Calculated properties

YSeBr (Pmmn) by r2SCAN+rVV10 => energy of formation -2.17 eV/atom
MgGa2O(BO3)2 (C2) by HSE06 => energy of formation -2.33 eV/atom
beta-PtI2 (#14), spin-paired calculation by r2SCAN+rVV10 => energy of formation -0.17 eV/atom; vs expt.: PtI2 (phase not stated): formation enthalpy = -17 kJ/mol, or -0.0587 eV/atom (298.15 K)
Rh8Hg3Zn3Sn2 (#221) by r2SCAN => energy of formation -0.25 eV/atom
scheelite-type LiScF4 by r2SCAN => energy of formation -3.90 eV/atom
CsRaLuCl6 (Pc) by PBE => energy of formation -2.35 eV/atom
CuSe2Br (P21/c) by HSE06+D3 => energy of formation -0.23 eV/atom
CuVF7 (#12) by r2SCAN+U => energy of formation -2.45 eV/atom
LiBeBO3 (#20) by r2SCAN => energy of formation -2.64 eV/atom
CsHgOF (#36) by HSE06 => energy of formation -1.45 eV/atom
Ag3AuO2 (#166) by r2SCAN+rVV10 => energy of formation -0.12 eV/atom
MgFe3B8O16 (#3) by r2SCAN+U => energy of formation -2.45 eV/atom
Fr2PtTe2 (#71) by optB86b-vdW => energy of formation -0.79 eV/atom
W2Ni3Os3 (Pm) by PBE => energy of formation -0.06 eV/atom
LaTi2Ga4 (#139) by r2SCAN => energy of formation -0.55 eV/atom
SrCu2As2 (#139) by HSEsol => energy of formation -0.63 eV/atom